LaRh2B2C (I4/mmm), r2SCAN structure by r2SCAN + SOC + Boltzmann transport with a constant mean free path (remark: the same calculation in r2SCAN missed its lab check) -> normal Hall coefficient at 295 K (low field along a, negative for n-type conduction) 1.98 ×10⁻¹⁰ m³/C, RH (ordinary, B → 0, B ∥ c, T = 295 K, negative if electron-like) 2.52 ×10⁻¹⁰ m³/C, ordinary ⟨RH⟩ (295 K, B → 0, orientation average) 2.16 ×10⁻¹⁰ m³/C
L21 Cu2ZrIn, at the r2SCAN equilibrium geometry by LAK + Boltzmann transport with a constant mean free path (remark: the same calculation in r2SCAN missed its lab check) -> ordinary Hall coefficient for ωcτ ≪ 1 at 295 K (RH < 0 for electrons) -2.19 ×10⁻¹⁰ m³/C
SrAu5 intermetallic (No. 191), at the r2SCAN equilibrium geometry by LAK + Boltzmann transport with a constant mean free path (remark: the same calculation in r2SCAN missed its lab check) -> normal Hall coefficient at 295 K (low field along a, negative for n-type conduction) -1.96 ×10⁻¹⁰ m³/C, RH (ordinary, B → 0, B ∥ c, T = 295 K, negative if electron-like) -4.14 ×10⁻¹⁰ m³/C, ordinary ⟨RH⟩ (295 K, B → 0, orientation average) -2.69 ×10⁻¹⁰ m³/C
L21 LaAg2In, at the r2SCAN equilibrium geometry by r2SCAN + SOC + Boltzmann transport with a constant mean free path (remark: the same calculation in r2SCAN missed its lab check; the lattice has imaginary phonons at 295 K in one or more functionals) -> ordinary Hall coefficient for ωcτ ≪ 1 at 295 K (RH < 0 for electrons) 3.31 ×10⁻¹⁰ m³/C
C15 ZrW2, at the r2SCAN equilibrium geometry by HSE06 + Boltzmann transport with a constant mean free path (remark: the same calculation in r2SCAN missed its lab check; the mean Hall coefficient's sign depends on the scattering that is assumed) -> ordinary Hall coefficient for ωcτ ≪ 1 at 295 K (RH < 0 for electrons) -3.49 ×10⁻¹⁰ m³/C
B2 NiAl (Pm-3m), r2SCAN structure by r2SCAN + Boltzmann transport with a constant mean free path (remark: this method missed its lab check) -> ordinary Hall coefficient for ωcτ ≪ 1 at 295 K (RH < 0 for electrons) 0.600 ×10⁻¹⁰ m³/C
ZrCu2Cd intermetallic (No. 225), at the r2SCAN equilibrium geometry by r2SCAN + Boltzmann transport with a constant mean free path (remark: this method missed its lab check) -> ordinary Hall coefficient for ωcτ ≪ 1 at 295 K (RH < 0 for electrons) 3.74 ×10⁻¹⁰ m³/C
rhodium gallium arsenide Rh5Ga2As (No. 55), at the r2SCAN equilibrium geometry, lattice constants ordered c < a < b by HSE06 + Boltzmann transport with a constant mean free path (remark: the same calculation in r2SCAN missed its lab check) -> normal Hall coefficient at 295 K (low field along a, negative for n-type conduction) 0.954 ×10⁻¹⁰ m³/C, initial slope dρ_H/dB of the ordinary Hall resistivity for B ∥ b at 295 K (negative if electron-like) 0.477 ×10⁻¹⁰ m³/C, RH (ordinary, B → 0, B ∥ c, T = 295 K, negative if electron-like) 1.64 ×10⁻¹⁰ m³/C, ordinary ⟨RH⟩ (295 K, B → 0, orientation average) 1.02 ×10⁻¹⁰ m³/C
NaGe6As6 (C2/m), r2SCAN structure, axes b < c < a by PBEsol + Boltzmann transport with a constant relaxation time (remark: the same calculation in r2SCAN missed its lab check on Hall coefficients for a constant mean free path; a component's sign depends on the scattering that is assumed; so anisotropic that a polycrystal's value can lie far from the mean) -> ordinary ⟨RH⟩ (295 K, B → 0, orientation average) -8.91 ×10⁻¹⁰ m³/C
Pd5Al3 intermetallic (No. 55), at the r2SCAN equilibrium geometry, lattice constants ordered c < a < b by r2SCAN + SOC + Boltzmann transport with a constant mean free path (remark: the same calculation in r2SCAN missed its lab check; a component's sign depends on the scattering that is assumed) -> normal Hall coefficient at 295 K (low field along a, negative for n-type conduction) -2.24 ×10⁻¹⁰ m³/C, initial slope dρ_H/dB of the ordinary Hall resistivity for B ∥ b at 295 K (negative if electron-like) -5.66 ×10⁻¹⁰ m³/C, RH (ordinary, B → 0, B ∥ c, T = 295 K, negative if electron-like) -4.48 ×10⁻¹⁰ m³/C, ordinary ⟨RH⟩ (295 K, B → 0, orientation average) -4.13 ×10⁻¹⁰ m³/C
Laves phase Mg2Cu3Si, at the r2SCAN equilibrium geometry by PBEsol + Boltzmann transport with a constant relaxation time (remark: the same calculation in r2SCAN missed its lab check on Hall coefficients for a constant mean free path; so anisotropic that a polycrystal's value can lie far from the mean) -> normal Hall coefficient at 295 K (low field along a, negative for n-type conduction) 1.49 ×10⁻¹⁰ m³/C, RH (ordinary, B → 0, B ∥ c, T = 295 K, negative if electron-like) 0.557 ×10⁻¹⁰ m³/C, ordinary ⟨RH⟩ (295 K, B → 0, orientation average) 1.18 ×10⁻¹⁰ m³/C
MoSi2-type Au2Al (I4/mmm), r2SCAN structure by LAK + Boltzmann transport with a constant relaxation time (remark: the same calculation in r2SCAN missed its lab check on Hall coefficients for a constant mean free path; the lattice has imaginary phonons at 295 K in one or more functionals) -> normal Hall coefficient at 295 K (low field along a, negative for n-type conduction) 0.538 ×10⁻¹⁰ m³/C, RH (ordinary, B → 0, B ∥ c, T = 295 K, negative if electron-like) 0.281 ×10⁻¹⁰ m³/C, ordinary ⟨RH⟩ (295 K, B → 0, orientation average) 0.452 ×10⁻¹⁰ m³/C
Lu3NiGa5 (P-62m), r2SCAN structure by LAK + Boltzmann transport with a constant relaxation time (remark: the same calculation in r2SCAN missed its lab check on Hall coefficients for a constant mean free path; the mean Hall coefficient's sign depends on the scattering that is assumed) -> normal Hall coefficient at 295 K (low field along a, negative for n-type conduction) 6.37 ×10⁻¹⁰ m³/C, RH (ordinary, B → 0, B ∥ c, T = 295 K, negative if electron-like) -1.66 ×10⁻¹⁰ m³/C, ordinary ⟨RH⟩ (295 K, B → 0, orientation average) 3.70 ×10⁻¹⁰ m³/C
L12 NbZn3 (Pm-3m), r2SCAN structure by PBEsol + Boltzmann transport with a constant relaxation time (remark: the same calculation in r2SCAN missed its lab check on Hall coefficients for a constant mean free path; the mean Hall coefficient's sign depends on the scattering that is assumed) -> ordinary Hall coefficient for ωcτ ≪ 1 at 295 K (RH < 0 for electrons) -2.32 ×10⁻¹⁰ m³/C
Ca2Ag7 intermetallic (No. 63), r2SCAN-optimized geometry with lattice parameters b < a < c by r2SCAN + SOC + Boltzmann transport with a constant mean free path (remark: the same calculation in r2SCAN missed its lab check) -> normal Hall coefficient at 295 K (low field along a, negative for n-type conduction) 4.69 ×10⁻¹⁰ m³/C, initial slope dρ_H/dB of the ordinary Hall resistivity for B ∥ b at 295 K (negative if electron-like) 2.02 ×10⁻¹⁰ m³/C, RH (ordinary, B → 0, B ∥ c, T = 295 K, negative if electron-like) 4.54 ×10⁻¹⁰ m³/C, ordinary ⟨RH⟩ (295 K, B → 0, orientation average) 3.75 ×10⁻¹⁰ m³/C
Zr2Cu intermetallic (No. 12), relaxed using the r2SCAN functional, b the shortest axis and a the longest by LAK + Boltzmann transport with a constant mean free path (remark: the same calculation in r2SCAN missed its lab check; the mean Hall coefficient's sign depends on the scattering that is assumed) -> ordinary ⟨RH⟩ (295 K, B → 0, orientation average) 0.222 ×10⁻¹⁰ m³/C
B19 MoRh (Pmma), r2SCAN structure, axes b < a < c by HSE06 + Boltzmann transport with a constant mean free path (remark: the same calculation in r2SCAN missed its lab check; the lattice has imaginary phonons at 295 K in one or more functionals) -> normal Hall coefficient at 295 K (low field along a, negative for n-type conduction) 1.76 ×10⁻¹⁰ m³/C, initial slope dρ_H/dB of the ordinary Hall resistivity for B ∥ b at 295 K (negative if electron-like) 1.72 ×10⁻¹⁰ m³/C, RH (ordinary, B → 0, B ∥ c, T = 295 K, negative if electron-like) 0.609 ×10⁻¹⁰ m³/C, ordinary ⟨RH⟩ (295 K, B → 0, orientation average) 1.36 ×10⁻¹⁰ m³/C
LaCuSi (P63/mmc), r2SCAN structure by PBEsol + Boltzmann transport with a constant mean free path (remark: the same calculation in r2SCAN missed its lab check; the mean Hall coefficient's sign depends on the scattering that is assumed; so anisotropic that a polycrystal's value can lie far from the mean) -> normal Hall coefficient at 295 K (low field along a, negative for n-type conduction) -10.2 ×10⁻¹⁰ m³/C, RH (ordinary, B → 0, B ∥ c, T = 295 K, negative if electron-like) -3.69 ×10⁻¹⁰ m³/C, ordinary ⟨RH⟩ (295 K, B → 0, orientation average) -8.05 ×10⁻¹⁰ m³/C
Li5In4 intermetallic (No. 164), at the r2SCAN equilibrium geometry by LAK + Boltzmann transport with a constant mean free path (remark: the same calculation in r2SCAN missed its lab check) -> normal Hall coefficient at 295 K (low field along a, negative for n-type conduction) 5.82 ×10⁻¹⁰ m³/C, RH (ordinary, B → 0, B ∥ c, T = 295 K, negative if electron-like) 11.6 ×10⁻¹⁰ m³/C, ordinary ⟨RH⟩ (295 K, B → 0, orientation average) 7.75 ×10⁻¹⁰ m³/C
lutetium nickel boride LuNiB4 (No. 55), at the r2SCAN equilibrium geometry, lattice constants ordered c < a < b by r2SCAN + Boltzmann transport with a constant mean free path (remark: this method missed its lab check; the mean Hall coefficient's sign depends on the scattering that is assumed; the bands' parts of the mean Hall coefficient nearly cancel, so unequal scattering could change even its sign; so anisotropic that a polycrystal's value can lie far from the mean) -> normal Hall coefficient at 295 K (low field along a, negative for n-type conduction) -3.51 ×10⁻¹⁰ m³/C, initial slope dρ_H/dB of the ordinary Hall resistivity for B ∥ b at 295 K (negative if electron-like) -3.68 ×10⁻¹⁰ m³/C, RH (ordinary, B → 0, B ∥ c, T = 295 K, negative if electron-like) 4.18 ×10⁻¹⁰ m³/C, ordinary ⟨RH⟩ (295 K, B → 0, orientation average) -1.00 ×10⁻¹⁰ m³/C
Ta2Co (I4/mcm), r2SCAN structure by PBEsol + Boltzmann transport with a constant mean free path (remark: the same calculation in r2SCAN missed its lab check) -> normal Hall coefficient at 295 K (low field along a, negative for n-type conduction) 1.63 ×10⁻¹⁰ m³/C, RH (ordinary, B → 0, B ∥ c, T = 295 K, negative if electron-like) -1.52 ×10⁻¹⁰ m³/C, ordinary ⟨RH⟩ (295 K, B → 0, orientation average) 0.579 ×10⁻¹⁰ m³/C
pyrite-type palladium diantimonide, at the r2SCAN equilibrium geometry by LAK + Boltzmann transport with a constant mean free path (remark: the same calculation in r2SCAN missed its lab check) -> ordinary Hall coefficient for ωcτ ≪ 1 at 295 K (RH < 0 for electrons) 8.39 ×10⁻¹⁰ m³/C
strontium iridium boride SrIr2B2 (No. 70), r2SCAN-relaxed structure, a < b < c by LAK + Boltzmann transport with a constant mean free path (remark: the same calculation in r2SCAN missed its lab check; the mean Hall coefficient's sign depends on the scattering that is assumed; so anisotropic that a polycrystal's value can lie far from the mean) -> normal Hall coefficient at 295 K (low field along a, negative for n-type conduction) 24.4 ×10⁻¹⁰ m³/C, initial slope dρ_H/dB of the ordinary Hall resistivity for B ∥ b at 295 K (negative if electron-like) 5.75 ×10⁻¹⁰ m³/C, RH (ordinary, B → 0, B ∥ c, T = 295 K, negative if electron-like) -10.7 ×10⁻¹⁰ m³/C, ordinary ⟨RH⟩ (295 K, B → 0, orientation average) 6.50 ×10⁻¹⁰ m³/C
LaAuAl3 intermetallic (No. 107), at the r2SCAN equilibrium geometry by r2SCAN + Boltzmann transport with a constant mean free path (remark: this method missed its lab check) -> normal Hall coefficient at 295 K (low field along a, negative for n-type conduction) 3.65 ×10⁻¹⁰ m³/C, RH (ordinary, B → 0, B ∥ c, T = 295 K, negative if electron-like) 4.47 ×10⁻¹⁰ m³/C, ordinary ⟨RH⟩ (295 K, B → 0, orientation average) 3.92 ×10⁻¹⁰ m³/C
zirconium cobalt boride ZrCo3B2 (No. 191), at the r2SCAN equilibrium geometry by LAK + Boltzmann transport with a constant mean free path (remark: the same calculation in r2SCAN missed its lab check; the lattice has imaginary phonons at 295 K in one or more functionals; the mean Hall coefficient's sign depends on the scattering that is assumed; so anisotropic that a polycrystal's value can lie far from the mean) -> normal Hall coefficient at 295 K (low field along a, negative for n-type conduction) 0.036 ×10⁻¹⁰ m³/C, RH (ordinary, B → 0, B ∥ c, T = 295 K, negative if electron-like) 1.24 ×10⁻¹⁰ m³/C, ordinary ⟨RH⟩ (295 K, B → 0, orientation average) 0.437 ×10⁻¹⁰ m³/C
lithium platinum boride LiPt3B (No. 189), at the r2SCAN equilibrium geometry by HSE06 + Boltzmann transport with a constant mean free path (remark: the same calculation in r2SCAN missed its lab check; so anisotropic that a polycrystal's value can lie far from the mean) -> normal Hall coefficient at 295 K (low field along a, negative for n-type conduction) 0.980 ×10⁻¹⁰ m³/C, RH (ordinary, B → 0, B ∥ c, T = 295 K, negative if electron-like) -7.88 ×10⁻¹⁰ m³/C, ordinary ⟨RH⟩ (295 K, B → 0, orientation average) -1.97 ×10⁻¹⁰ m³/C
cobalt tin antimonide Co4SnSb12 (No. 204), at the r2SCAN equilibrium geometry by LAK + Boltzmann transport with a constant mean free path (remark: the same calculation in r2SCAN missed its lab check) -> ordinary Hall coefficient for ωcτ ≪ 1 at 295 K (RH < 0 for electrons) -4.04 ×10⁻¹⁰ m³/C
LiRuGa2 (Fm-3m), r2SCAN structure by r2SCAN + SOC + Boltzmann transport with a constant mean free path (remark: the same calculation in r2SCAN missed its lab check; the mean Hall coefficient's sign depends on the scattering that is assumed) -> ordinary Hall coefficient for ωcτ ≪ 1 at 295 K (RH < 0 for electrons) -0.516 ×10⁻¹⁰ m³/C
ScPt2In intermetallic (No. 225), at the r2SCAN equilibrium geometry by r2SCAN + Boltzmann transport with a constant mean free path (remark: this method missed its lab check; the lattice has imaginary phonons at 295 K in one or more functionals; the bands' parts of the mean Hall coefficient nearly cancel, so unequal scattering could change even its sign) -> ordinary Hall coefficient for ωcτ ≪ 1 at 295 K (RH < 0 for electrons) 0.386 ×10⁻¹⁰ m³/C
LaAu (Cmcm), axes a < c < b by RPBE + Boltzmann transport with electron-phonon scattering (remark: the same calculation in r2SCAN missed its lab check on Hall coefficients for a constant mean free path) -> normal Hall coefficient at 295 K (low field along a, negative for n-type conduction) -3.02 ×10⁻¹⁰ m³/C, initial slope dρ_H/dB of the ordinary Hall resistivity for B ∥ b at 295 K (negative if electron-like) -3.46 ×10⁻¹⁰ m³/C, RH (ordinary, B → 0, B ∥ c, T = 295 K, negative if electron-like) -2.91 ×10⁻¹⁰ m³/C, ordinary ⟨RH⟩ (295 K, B → 0, orientation average) -3.13 ×10⁻¹⁰ m³/C, phonon-limited μH at 295 K (from directional averages) 12 cm² V⁻¹ s⁻¹
Pt2B (P63/mmc), r2SCAN structure by r2SCAN + Boltzmann transport with a constant mean free path (remark: this method missed its lab check; the lattice has imaginary phonons at 295 K in one or more functionals) -> normal Hall coefficient at 295 K (low field along a, negative for n-type conduction) 1.33 ×10⁻¹⁰ m³/C, RH (ordinary, B → 0, B ∥ c, T = 295 K, negative if electron-like) 0.758 ×10⁻¹⁰ m³/C, ordinary ⟨RH⟩ (295 K, B → 0, orientation average) 1.14 ×10⁻¹⁰ m³/C
rock-salt silver fluoride (No. 225), at the r2SCAN equilibrium geometry by PBEsol + Boltzmann transport with a constant mean free path (remark: the same calculation in r2SCAN missed its lab check; it has a gap, or nearly one, in some functional, so may be no metal; the lattice has imaginary phonons at 295 K in one or more functionals) -> ordinary Hall coefficient for ωcτ ≪ 1 at 295 K (RH < 0 for electrons) 23.7 ×10⁻¹⁰ m³/C